The reaction N-H* + SiHMe3 → N-SiMe3* + H2 (first ligand exchange) on β-Si3N4(0001) slab with 6.0 NH2 and 6.0 NH surface sites per nm² (simulation cell of area 1.50 nm²) was studied in HSE06-D3(BJ)//r2SCAN+rVV10 with a ωB97M-V cluster correction (remark: r2SCAN+rVV10 missed its lab check on barriers), where its E_act (adsorbed reactants → TS) equals 1.88 eV, its transition-state energy relative to the separated reactants equals 1.48 eV, its reverse barrier from the adsorbed products equals 2.36 eV and its overall barrier height including desorption, max(E_j − E_i) over all states i and later states j equals 1.88 eV.
Within DFT (LDA), polar orthorhombic (Pca21) HfO2 with Gd on 12.5% of the cation sites and compensating vacancies on 3.12% of the O sites ((001) film at +2% biaxial strain, one quasi-random Hf28Gd4O62 cell, lowest unconstrained path found for polarization reversal in 32 formula units) (remark: not checked against measurements) is found to have an energy barrier for polarization reversal of 36.7 meV per formula unit.
Within PBEsol on r2SCAN geometries, Cl on O's site (1.5 Å into the orthorhombic Hf0.5Zr0.5O2 from the electrode's outer plane that the polarization points towards; nearest its centre are Cl at 0.0 Å, Ti at 2.4 Å and Hf at 2.4 Å) in a stack of TiN(111)/Hf0.5Zr0.5O2 (orthorhombic)/TiN(111) + 5.6 O/nm² (remark: atoms' shifts narrowly missed their lab check; one small model of the interface; the oxide has a head-to-head domain wall) is found to have a defect-induced initial-state Ti 2p core-level shift for one atom 2.4 Å from the defect center of -0.40 eV, a defect-induced initial-state Hf 4f core-level shift for one atom 2.4 Å from the defect center of 0.12 eV, a defect-induced initial-state Ti 2p core-level shift for one atom 2.5 Å from the defect center of -0.28 eV, a defect-induced initial-state Hf 4f core-level shift for one atom 2.6 Å from the defect center of -0.20 eV, a defect-induced initial-state Ti 2p core-level shift for one atom 2.6 Å from the defect center of -0.19 eV and a defect-induced initial-state O 1s core-level shift for one atom 2.7 Å from the defect center of 0.04 eV.
Within r2SCAN+rVV10, a shorted capacitor of polar (Pca21) HfO2 (001) between Ti-ended TiN(111) electrodes (8 cation planes thick, rock-salt TiN strained to fit the film, abrupt single-domain model, polarization counted from cubic fluorite, with 1/2 O removed and 1/2 N added for each outermost cation at its top interface, polarized toward the top interface, at the interface that the polarization points toward) (remark: not checked against measurements; the film reconstructed here) is found to have a surface density of contacts between the film's N and the electrode's Ti of 11.5 per nm², a minimum d(N–Ti) across the interface (film N, electrode Ti) of 2.07 Å, a ⟨d⟩ of N(film)–Ti(electrode) contacts of 2.16 Å, a surface density of contacts between the film's O and the electrode's Ti of 11.5 per nm², a minimum d(O–Ti) across the interface (film O, electrode Ti) of 2.09 Å and a ⟨d⟩ of O(film)–Ti(electrode) contacts of 2.14 Å.
Within hybrid DFT (HSE06), Cr on Zr's site in monoclinic ZrO2 (P21/c) (charge -2, spin 2, about C1 symmetry, nucleus: O with 2 Zr at 1.96 to 1.97 Å, 2.66 Å from the atom with the most spin) is found to have an isotropic hyperfine parameter a for ¹⁷O of -4.48 MHz, an anisotropic part b of the ¹⁷O hyperfine interaction (A∥ = a_iso + 2b) of -0.89 MHz, an oxygen-17 quadrupole coupling constant (QCC) of 1.01 MHz, a quadrupole asymmetry parameter of 0.55, a Voronoi atomic spin population ρ of 0.023 electrons and a s-projected spin magnetization within the atom's PAW sphere of 0.002 electrons.
Ti diffusion along the Σ13 (31-40)[0001] symmetric tilt grain boundary in hcp Ru was studied in DFT (PBEsol) (remark: the same calculation in r2SCAN missed its lab check), where its diffusion activation energy along [0001], including any defect formation equals 3.39 eV and its diffusion activation energy along [5-720], including any defect formation equals 3.48 eV.
the Al adatom on freestanding 1L β-arsenene was studied in hybrid DFT (HSE06) (remark: such sites, shapes and spins missed their lab check), where its Al atom height h relative to the outer atomic plane of the sheet at charge 0 equals 0.50 Å, its Q_B(Al) at q = 0 equals 1.88 e, its total spin magnetization for charge state -1 equals 0.0 μ_B, its nearest-neighbor distance of the Al atom (to As) in the -1 charge state equals 2.38 Å and its Q_B(Al) at q = -1 equals 1.85 e.
A C atom (bonded to O and 2 C, and to O of the surface) of intact adsorbed acetylacetone (enol) on hydroxylated (0001) slab of wurtzite ZnO (bridging OH: 5.6 nm⁻²) (surface concentration Γ = 0.92 nm⁻²) was studied in r2SCAN+rVV10 (remark: the slab has an unscreened polarization field; at best metastable, as a reacted form is lower; a bond of the surface opens), where its r(C-O) equals 1.49 Å, its minimum C–C bond length equals 1.53 Å, its C-C bond length (max) equals 1.54 Å, its C(adsorbate)-O(surface) bond distance equals 1.36 Å and its vertical distance above the highest heavy atom of the adsorbate-free surface equals 1.2 Å.
cobalt segregated at the Mo(110)∥Si-terminated 3C-SiC(111) coincidence interface (one solute per 0.84 nm² of interface, lattice-matched at 6:5 surface cells with a 19.5° twist, mismatch strain of 2.3% and 0.2% taken up by SiC) was studied in DFT (r2SCAN) (remark: not checked against measurements; an idealized interface, with no sites tried inside the SiC), where its ΔE_seg for the most stable segregation site, bulk Mo substitutional reference (negative = attractive) equals -0.39 eV.
Within HSE06 on r2SCAN geometries, an O atom (bonded to 4 Ga; 3.95 Å from the defect) at an O vacancy (charge 0; the missing O was bonded to 4 Ga; nearest metals Ga at 1.2 Å, Ga at 1.7 Å, Ga at 2.2 Å, Ga at 2.5 Å and Ga at 3.5 Å) in Ga2O3 in the amorphous phase (remark: such values missed their lab check; a learned potential made the glass) is found to have a ¹⁷O QCC (C_Q) of 3.08 MHz.
Within DFT (r2SCAN), an O atom (bonded to 2 Ga and 1 Zn; 1.81 Å from the defect) at an O vacancy with one H 4.1 Å away (charge -1; as H on metal; the missing O was bonded to 2 Ga and 1 Zn; the metals nearest to the vacant site are Zn at 1.3 Å, Ga at 1.4 Å, Ga at 2.5 Å, Ga at 3.3 Å and Ga at 3.7 Å) in amorphous gallium-zinc oxide (2:1 Ga:Zn) (remark: not checked against measurements; a learned potential made the glass; metals trap two of the electrons; includes a lasting rearrangement of the glass; without the cell's charged background, about 0.2 eV higher per unit of positive charge; with the core hole its sign may differ) is found to have an initial-state O 1s core-level shift (CLS) from the mean O binding energy in the defect-free film of -1.03 eV and an O 1s BE shift (initial state only, same atom, defective minus pristine) of -0.74 eV.
An In atom (bonded to 6 O at 2.13 to 2.35 Å) (the lower in coupling of 2 such) in amorphous indium-zinc oxide (2:1 In:Zn) (sample 3, generated by quenching, no defect introduced) was studied in r2SCAN with semicore states (remark: such values missed their lab check, which had only other elements; a learned potential made the glass), where its ¹¹⁵In NQCC (C_Q) equals -192 MHz.
Within HSE06 on r2SCAN geometries, an In atom (bonded to 6 O; 2.77 Å from the defect) at an O vacancy with one H 4.2 Å away (charge -1; as H on metal; the missing O was bonded to 2 In and 2 Ga; the metals nearest to the vacant site are In at 1.6 Å, Zn at 1.8 Å, Ga at 1.9 Å, Ga at 3.1 Å and Ga at 3.6 Å) in amorphous In-Ga-Zn-O (In:Ga:Zn = 2:3:1) (remark: such values missed their lab check, which had only other elements; a learned potential made the glass; it may ionize in a larger cell; metals trap two of the electrons, and in HSE06 such forms are almost never as stable as charge +1) is found to have a ¹¹⁵In NQCC (C_Q) of 190 MHz.
Within r2SCAN+rVV10, a bilayer of SnSSe (S-Sn-Se from the bottom) on SnSSe (Se-Sn-S from the bottom) sliding from AcB CbA to AcB AcB stacking (sites labeled bottom to top, uppercase for anions and lowercase for cations) (remark: not checked against measurements) is found to have a peak interlayer shear stress (out of AcB AcB stacking) of 433 MPa.
A C atom (bonded to H, N and C; C-N 1.35 Å, C-C 1.38 Å) of intact adsorbed pyridine on AlN(0001) with 75% F coverage relative to the top-layer Al sites (surface concentration Γ = 1.00 nm⁻²) was studied in r2SCAN+rVV10 (remark: the slab has an unscreened polarization field; a bond of the surface opens), where its r(C-H) equals 1.08 Å and its vertical distance above the highest heavy atom of the adsorbate-free surface equals 1.1 Å.
Si_i diffusion in GaAs (path: the lowest for long-range travel, charge 0) was studied in DFT (PBEsol) (remark: a rival form or path lies close; the same calculation in r2SCAN missed its lab check), where its lowest principal value of the elastic dipole difference, saddle point minus orientation-averaged ground state (positive = expansive) equals -2.9 eV, its intermediate principal value of the saddle-point elastic dipole tensor relative to the orientation-averaged ground state (positive = expansive) equals -1.8 eV and its largest eigenvalue of ΔP_ij = P_ij(saddle) − ⟨P_ij(ground state)⟩ averaged over orientations (positive for lattice expansion) equals 2.0 eV.